Computed values

hydroxyl-terminated wurtzite ZnO(0001) with bridging OH at a surface density of 5.6 nm⁻², Sn atom (in C2H7OSn; bonded to O and 2 C, and to O of the surface) of the adsorbed product of the step O-SnMe3* + H2O → O-SnMe2(OH)* + CH4 (earlier: SnMe4 binds at O-H and loses Me as CH4), at a coverage of 0.92/nm²
functional: HSE06 ΔSCF on r2SCAN+rVV10 geometries
remark: not checked against measurements; the slab has an unscreened polarization field; the product may have lower forms
core-level Sn 3d5/2 binding-energy shift (relative to Sn bonded to 4 C in gaseous SnMe4): -1.24 eV